{"formula": "orthorhombic Al₂Ga₂P₃Sb", "sg": "Cmm2", "xc": "r²SCAN", "heat of formation [eV atom⁻¹]": -0.5}
{"formula": "hexagonal Ga₃ScO₆", "sg": "P6̄m2", "xc": "r²SCAN", "heat of formation [eV atom⁻¹]": -2.3}
{"formula": "trigonal IrSrNaH₆", "sg": "P3m1", "xc": "PET-MAD-S 1.6 (machine-learned potential)", "heat of formation [eV atom⁻¹]": -0.5}
{"formula": "tetragonal SnSi₂", "sg": "I4₁/amd", "xc": "SCAN", "heat of formation [eV atom⁻¹]": 0.2}
{"formula": "cubic SnIrHfLi", "sg": "F4̄3m", "xc": "LDA", "heat of formation [eV atom⁻¹]": -0.8}
{"formula": "monoclinic GaLuAg₂Se₂Te₂", "sg": "C2", "xc": "PET-MAD-S 1.6 (machine-learned potential)", "heat of formation [eV atom⁻¹]": -0.7}
{"formula": "cubic Hf₂TaZr", "sg": "Fm3̄m", "xc": "TM", "heat of formation [eV atom⁻¹]": 0.2}
{"formula": "orthorhombic ordered Mg₀.₈₇₅Hg₀.₁₂₅O", "sg": "Cmmm", "xc": "WC", "remark": "doubtful: it includes the strain energy of another functional's geometry", "heat of formation [eV atom⁻¹]": -2.6}
{"formula": "trigonal HgNaCsF₆", "sg": "P3m1", "xc": "r2SCAN+rVV10", "remark": "doubtful: it includes the strain energy of another functional's geometry", "heat of formation [eV atom⁻¹]": -1.9}
{"formula": "hexagonal NbZrAs₂", "sg": "P6₃mc", "xc": "HSE06", "heat of formation [eV atom⁻¹]": -0.9}
{"formula": "tetragonal VTaSi₂As₂", "sg": "P4mm", "xc": "PET-OMAD-S (machine-learned potential)", "heat of formation [eV atom⁻¹]": -0.6}
{"formula": "hexagonal Al₃CuAu₂Y₃", "sg": "P6̄2m", "xc": "r²SCAN", "heat of formation [eV atom⁻¹]": -0.8}
{"formula": "hexagonal WTaS₄", "sg": "P6̄m2", "xc": "HSE06+D3(BJ)", "heat of formation [eV atom⁻¹]": -1.1}
{"formula": "tetragonal AlGaCu₂Se₄", "sg": "I4̄", "xc": "PET-OMat-S (machine-learned potential)", "heat of formation [eV atom⁻¹]": -0.5}
{"formula": "orthorhombic NiTiGe", "sg": "Pnma", "xc": "rSCAN", "remark": "doubtful: it includes the strain energy of another functional's geometry", "heat of formation [eV atom⁻¹]": -0.7}
{"formula": "rhombohedral AgCaTeI", "sg": "R3̄m", "xc": "LDA+SOC", "remark": "doubtful: it includes the strain energy of another functional's geometry", "heat of formation [eV atom⁻¹]": -1.1}
{"formula": "orthorhombic AuPdAgMg", "sg": "Pmmm", "xc": "r²SCAN", "heat of formation [eV atom⁻¹]": -0.5}
{"formula": "tetragonal CuNi₂Nb", "sg": "I4/mmm", "xc": "HSE06", "heat of formation [eV atom⁻¹]": -0.1}
{"formula": "orthorhombic Ga₂Hf", "sg": "Cmcm", "xc": "HSE06", "heat of formation [eV atom⁻¹]": -0.4}
{"formula": "tetragonal TiTa₂Mg", "sg": "P4/mmm", "xc": "PBEsol", "heat of formation [eV atom⁻¹]": 0.2}
{"formula": "trigonal PtZr₂S₄Se₂", "sg": "P3m1", "xc": "rSCAN", "remark": "doubtful: it includes the strain energy of another functional's geometry", "heat of formation [eV atom⁻¹]": -1.3}
{"formula": "tetragonal PdTiHf", "sg": "P4/nmm", "xc": "vdW-DF3-opt2", "heat of formation [eV atom⁻¹]": -0.5}
{"formula": "rhombohedral AlNi₂Ca", "sg": "R3̄m", "xc": "r²SCAN", "heat of formation [eV atom⁻¹]": -0.4}
{"formula": "ScZnRhO4", "sg": "Imma", "xc": "r2SCAN+rVV10", "heat of formation [eV atom⁻¹]": -2.2}
{"formula": "tetragonal PtRb₂H₄", "sg": "I4/mmm", "xc": "LDA", "heat of formation [eV atom⁻¹]": -0.5}
{"formula": "monoclinic Cd₂Ge₂AsP₂Sb", "sg": "C2", "xc": "optB86b-vdW", "remark": "doubtful: it includes the strain energy of another functional's geometry", "heat of formation [eV atom⁻¹]": 0.0}
{"formula": "orthorhombic Ni₅Nb", "sg": "Cmmm", "xc": "vdW-DF-cx", "remark": "doubtful: it includes the strain energy of another functional's geometry", "heat of formation [eV atom⁻¹]": -0.2}
{"formula": "rhombohedral LaCsSeTe", "sg": "R3m", "xc": "r²SCAN", "heat of formation [eV atom⁻¹]": -1.9}
{"formula": "orthorhombic InAl₂Y₆Mg₃", "sg": "Immm", "xc": "rev-vdW-DF2", "remark": "doubtful: it includes the strain energy of another functional's geometry", "heat of formation [eV atom⁻¹]": -0.3}
{"formula": "rhombohedral IrV₂C", "sg": "R3m", "xc": "r²SCAN", "heat of formation [eV atom⁻¹]": -0.6}
{"formula": "Hf2PdGa", "sg": "Fm-3m", "xc": "PET-MAD-S 1.6 (machine-learned potential)", "heat of formation [eV atom⁻¹]": -0.5}
{"formula": "monoclinic Al₄N₃P", "sg": "Cm", "xc": "LDA", "heat of formation [eV atom⁻¹]": -1.2}